- Sc3SnN (Pm-3m), (110) surface: r2SCAN work function φ 2.82 eV
- tetragonal PrCu2Sn2 (I4/mmm), (116) surface: r2SCAN+rVV10 work function φ 4.03 eV
- rhombohedral MnCo5Ga4 (R-3m), (10-11) surface: r2SCAN work function φ 4.53 eV
- tetragonal Ca2MnZn2As2O2 (I4/mmm), (103) surface: r2SCAN work function φ 2.55 eV
- tetragonal Ti4ZnBi2 (I4/mcm), (411) surface: r2SCAN work function φ 3.88 eV
- trigonal LaGaGeH (P3m1), (11-20) surface: r2SCAN+rVV10 work function φ 3.61 eV
- hexagonal CaLaZn10 (P6/mmm), (11-24) surface: r2SCAN work function φ 3.86 eV
- Ta2Ga3Al3 (P-4m2), (113) surface: r2SCAN work function φ 4.31 eV